Formula	Case	Theory	Remark	Result
interstitial O at the Σ9 (221)[1-10] symmetric tilt grain boundary in fluorite CoSi2	one solute per 1.27 nm² of boundary area	RPBE	not checked against measurements	Rice-Wang change in the work of separation per solute atom (negative if embrittling) (solute at its most stable site on either fracture surface) -1.39 eV
S substituting for Ni at the metastable form of the coincidence interface of Si-terminated NiSi2(111) with N-terminated TiN(111)	one solute atom per 0.88 nm², matched at 7:12 surface cells, rotated by 10.9°, TiN strained by -2.8% and -2.8%	RPBE	the same calculation in r2SCAN missed its lab check; an idealized interface, with no sites tried inside the TiN; the clean interface may be only metastable; the fracture surfaces are metastable; the conductor would break within itself first	Rice-Wang change in the work of separation per solute atom (negative if embrittling) (solute on the NiSi2 fracture surface) -1.90 eV
RuAl(110)/Ti(0001) coincidence interface containing interstitial nitrogen	1 solute per 1.26 nm², 10:18 surface unit cell match, twist angle 5.3°, Ti strain -2.2% and -4.2%	r2SCAN	this method missed its lab check; an idealized interface, with no sites tried inside the Ti; the conductor would break within itself first	Rice-Wang change in the work of separation per solute atom (negative if embrittling) (solute on the RuAl fracture surface) 1.05 eV; change in the work of separation per area (solute on the RuAl fracture surface) 0.13 J/m²
Cu(Co) Σ11 (113)/[1-10] symmetric tilt grain boundary, fcc Cu host with Co at the boundary	one solute per 0.85 nm² of boundary area	PBEsol	only its sign in r2SCAN was checked against measurements	Rice-Wang change in the work of separation per solute atom (negative if embrittling) (solute at its most stable site on either fracture surface) -0.05 eV
interstitial N at the (211) twin boundary in θ-CuAl2	one solute per 0.74 nm² of boundary area	RPBE	not checked against measurements	Rice-Wang change in the work of separation per solute atom (negative if embrittling) (solute left where the cleavage finds it) 0.21 eV
Si substituting for Al at the metastable form of the coincidence interface of IrAl(110) with O-terminated α-quartz SiO2(0001)	one solute atom per 1.27 nm², matched at 10:6 surface cells, rotated by 0°, SiO2 strained by 1.4% and -0.6%	r2SCAN	this method missed its lab check; an idealized interface, with no sites tried inside the SiO2; the partner has distorted; the clean interface may be only metastable; the host has moments that may be an artifact; the conductor would break within itself first; the fracture surfaces are metastable; the bare oxygen-rich face may have a lower form	Rice-Wang change in the work of separation per solute atom (negative if embrittling) (solute on the IrAl fracture surface) -0.42 eV; change in the work of separation per area (solute on the IrAl fracture surface) -0.05 J/m²
Mo (bcc) grain boundary (Σ3, twist, (110) plane) with H solute	one solute per 0.84 nm² of boundary area	RPBE	only its sign in r2SCAN was checked against measurements	Rice-Wang change in the work of separation per solute atom (negative if embrittling) (solute at its most stable site on either fracture surface) -0.79 eV
interfacial Re in the Mo(110)/N-TaN(0001) coincidence interface (N-terminated TaN, WC structure type)	1.05 nm² of interface per solute atom, surface cell ratio 15:14, relative rotation 0.4°, residual TaN strain 1.4% / -0.7%	PBEsol	the same calculation in r2SCAN missed its lab check; an idealized interface, with no sites tried inside the TaN; the fracture surfaces are metastable	Rice-Wang change in the work of separation per solute atom (negative if embrittling) (solute on the TaN fracture surface) 0.81 eV
Mo(110)/bcc-Ta(110) (coincidence interface, interfacial solute: Nb)	1 solute per 0.63 nm², 9:8 surface unit cell match, twist angle 19.5°, Ta strain 1.1% and 1.1%	PBEsol	the same calculation in r2SCAN missed its lab check; an idealized interface, with no sites tried inside the Ta; an atom of the conductor has entered the other material	Rice-Wang change in the work of separation per solute atom (negative if embrittling) (solute on the Ta fracture surface) 1.68 eV
interstitial fluorine at the Σ3 (111)[1-10] symmetric tilt GB in RuAl (CsCl structure type)	one solute per 0.62 nm² of boundary area	r2SCAN	not checked against measurements; the fracture surfaces are metastable	Rice-Wang change in the work of separation per solute atom (negative if embrittling) (solute at its most stable site on either fracture surface) -2.88 eV; change in the work of separation per area (solute at its most stable site on either fracture surface) -0.75 J/m²; free-surface segregation energy from an interstitial site in bulk RuAl (negative if bound) (solute at its most stable site on either fracture surface) -5.30 eV
interstitial N at the coincidence interface of B20 CoSi(001) with Ti(0001)	1 solute per 1.15 nm², 6:15 surface unit cell match, twist angle 0°, Ti strain 3.4% and -0.5%	PBEsol	the same calculation in r2SCAN missed its lab check; an idealized interface, with no sites tried inside the Ti; the partner has distorted; the interface was relaxed in a higher electronic state; the conductor would break within itself first	Rice-Wang change in the work of separation per solute atom (negative if embrittling) (solute on the Ti fracture surface) -0.69 eV
interstitial C in the coincidence interface between N-terminated WC-type TaN(0001) and Si-terminated CoSi<sub>2</sub>(111)	0.86 nm² of interface per solute atom, surface cell ratio 7:12, relative rotation 10.9°, residual TaN strain -2.2% / -2.2%	PBEsol	the same calculation in r2SCAN missed its lab check; an idealized interface, with no sites tried inside the TaN; a lower structure may exist; the clean interface may be only metastable; a lower, rearranged form isn't counted; the conductor would break within itself first; the fracture surfaces are metastable	Rice-Wang change in the work of separation per solute atom (negative if embrittling) (solute on the TaN fracture surface) 0.56 eV
ruthenium at the coincidence-lattice interface of molybdenum (110) with the oxygen-terminated (0001) face of α-quartz SiO<sub>2</sub>	1.19 nm² of interface per solute atom, surface cell ratio 17:6, relative rotation 4.7°, residual SiO<sub>2</sub> strain -0.9% / -4.3%	r2SCAN	this method missed its lab check; an idealized interface, with no sites tried inside the SiO2; the partner has distorted; the conductor would break within itself first; the fracture surfaces are metastable; the bare oxygen-rich face may have a lower form	Rice-Wang change in the work of separation per solute atom (negative if embrittling) (solute on the Mo fracture surface) -1.31 eV; change in the work of separation per area (solute on the Mo fracture surface) -0.18 J/m²
Cl substituting for Si at the coincidence interface of B20 CoSi(001) with N-terminated TiN(111)	1.15 nm² of interface per solute atom, surface cell ratio 6:15, relative rotation 0°, residual TiN strain 1.5% / -2.4%	PBEsol	the same calculation in r2SCAN missed its lab check; an idealized interface, with no sites tried inside the TiN; the interface was relaxed in a higher electronic state	Rice-Wang change in the work of separation per solute atom (negative if embrittling) (solute on the CoSi fracture surface) -3.09 eV
Si at the coincidence interface of Mo(110) with N-terminated wurtzite AlN(000-1)	one solute atom per 0.84 nm², matched at 6:5 surface cells, rotated by 19.5°, AlN strained by 1.4% and -0.6%	PBEsol	the same calculation in r2SCAN missed its lab check; an idealized interface, with no sites tried inside the AlN; includes a transfer of charge that parted faces wouldn't have	Rice-Wang change in the work of separation per solute atom (negative if embrittling) (solute on the AlN fracture surface) -3.57 eV
B on the Si site at the Σ11 (113)[1-10] symmetric tilt grain boundary in fluorite NiSi<sub>2</sub>	one solute per 0.72 nm² of boundary area	r2SCAN	not checked against measurements	Rice-Wang change in the work of separation per solute atom (negative if embrittling) (solute at its most stable site on either fracture surface) 0.78 eV; change in the work of separation per area (solute at its most stable site on either fracture surface) 0.17 J/m²; free-surface segregation energy from a substitutional site in bulk NiSi2 (negative if bound) (solute at its most stable site on either fracture surface) -0.27 eV
interstitial N at the coincidence interface of tetragonal MoSi2(110) with Ru(0001)	one solute atom per 1.24 nm², matched at 7:19 surface cells, rotated by 4.2°, Ru strained by 1.6% and 1.3%	PBEsol	the same calculation in r2SCAN missed its lab check; an idealized interface, with no sites tried inside the Ru; the conductor would break within itself first	Rice-Wang change in the work of separation per solute atom (negative if embrittling) (solute on the MoSi2 fracture surface) -1.69 eV
Mn at the Cu(111)/TiN(111) coincidence interface with Ti-terminated TiN	0.66 nm² of interface per solute atom, surface cell ratio 4:3, relative rotation 30°, residual TiN strain -2.4% / -2.4%	r2SCAN	this method missed its lab check; an idealized interface, with no sites tried inside the TiN; the conductor would break within itself first	Rice-Wang change in the work of separation per solute atom (negative if embrittling) (solute on the Cu fracture surface) -0.13 eV; change in the work of separation per area (solute on the Cu fracture surface) -0.03 J/m²
interstitial nitrogen at the Σ3 (112)[1-10] symmetric tilt GB in RhAl (CsCl structure type)	one solute per 0.87 nm² of boundary area	RPBE	not checked against measurements	Rice-Wang change in the work of separation per solute atom (negative if embrittling) (solute at its most stable site on either fracture surface) -0.65 eV
F sitting interstitially at the (113) twin boundary in TiSi<sub>2</sub> (C54 structure)	A = 0.72 nm² per solute, unit cell set with c > b > a	r2SCAN	not checked against measurements; the fracture surfaces are metastable	Rice-Wang change in the work of separation per solute atom (negative if embrittling) (solute left where the cleavage finds it) -1.71 eV; change in the work of separation per area (solute left where the cleavage finds it) -0.38 J/m²; free-surface segregation energy from an interstitial site in bulk TiSi2 (negative if bound) (solute left where the cleavage finds it) -4.28 eV
Ti at the coincidence interface of Ru(0001) with Si-terminated 3C-SiC(111)	one solute atom per 0.76 nm², matched at 4:3 surface cells, rotated by 30°, SiC strained by 1.4% and 1.4%	r2SCAN	this method missed its lab check; an idealized interface, with no sites tried inside the SiC; a lower, rearranged form on a fracture surface isn't counted; includes a transfer of charge that parted faces wouldn't have	Rice-Wang change in the work of separation per solute atom (negative if embrittling) (solute on the SiC fracture surface) 1.74 eV; change in the work of separation per area (solute on the SiC fracture surface) 0.37 J/m²
interstitial H at the coincidence interface of Pnma NiSi(010) with two sheets of graphene	interfacial area of 1.13 nm² per solute, 4:21 surface-cell matching, rotated 12.6°, strains of 2.4% and 1% applied to the graphene	RPBE+D4	the same calculation in r2SCAN missed its lab check; an idealized interface, with no sites tried inside the graphene	Rice-Wang change in the work of separation per solute atom (negative if embrittling) (solute on the graphene fracture surface) 1.93 eV
Cl substituting for Al at the coincidence interface of NiAl(110) with Ru(0001)	one solute atom per 0.93 nm², matched at 8:15 surface cells, rotated by 30°, Ru strained by -0.2% and -2.2%	RPBE	the same calculation in r2SCAN missed its lab check; an idealized interface, with no sites tried inside the Ru; the conductor would break within itself first	Rice-Wang change in the work of separation per solute atom (negative if embrittling) (solute on the NiAl fracture surface) -3.23 eV
O at the Ir(111)/TiN(111) coincidence interface with N-terminated TiN	1.02 nm² of interface per solute atom, surface cell ratio 16:13, relative rotation 13.9°, residual TiN strain 0.8% / 0.8%	RPBE	the same calculation in r2SCAN missed its lab check; an idealized interface, with no sites tried inside the TiN	Rice-Wang change in the work of separation per solute atom (negative if embrittling) (solute on the TiN fracture surface) -0.99 eV